Simulation summary

Ge3SiC4 (Cm) was studied in PBEsol, where its volume equals 11.9 Å³/atom.
Within rVV10, Hf2Zr2Zn2In5 (Pm) is found to have a density of states within about 0.4 eV of the Fermi level of 0.460 states/eV per atom.
Zr₂TiSe₃Te₃ (Cm, no. 8) was studied in rev-vdW-DF2, where its volume equals 26.5 Å³/atom.
Al₅As₃PSb (Cm, no. 8) was studied in r2SCAN, where its volume equals 23.6 Å³/atom.
A Fe-on-vanadium substitution in LiVSe₂ (R3m, no. 160) (1 in 7) was studied in HSE06 (remark: doubtful), where its calculated widest gap near the Fermi level equals 1.337 eV, its calculated gap between filled and empty levels equals 1.337 eV, its net spin moment of the cell equals 5 μB and its largest spin moment on one atom equals 3.782 μB.
MgMnBi2S4Br2 (C2/m) was studied in r²SCAN+SOC (remark: not the ground state), where its largest spin moment on one atom equals 4.441 μB and its largest orbital moment on one atom, in size equals 0.003 μB.
Within r²SCAN+SOC, a vanadium-on-Mo substitution in TiWMo₂Co₁₂ (P6̄m2, no. 187) (1 in 6) (remark: doubtful: it includes the strain energy of another functional's geometry) is found to have a substitution energy of -0.51 eV.
The (101) surface of Nb2Si (I4/mcm) (9.8 Å film) was studied in PBEsol, where its surface energy equals 2.64 J/m2.